We ran TASK on V_O + Cl near the interface of a-SiO2 on a-InGaZnO4 (0.8 Å deep in a-InGaZnO4, measured from interface 1) (remark: one site in one model; one charge is only metastable; the glass itself may hold the carrier; involves a charge at which the stack's own anions bond to each other; the same calculation in HSE06 missed its lab check) and found that its (+3/+2) charge transition level above the VBM of amorphous InGaZnO4 is -0.86 eV.